Computed values

When Cs2CdGeS4 (I-4) is calculated with r2SCAN, the formation energy per atom is -1.04 eV atom⁻¹.
We ran HSE06 on FrRuF6 (R-3) and found that its formation energy per atom is -2.27 eV atom⁻¹.